Computed values

## hafnium(IV) oxide [Pbca], at 8 GPa
MACE-MPA-0 (machine-learned potential) results
enthalpy difference with respect to the P42/nmc structure: -12.28 meV/atom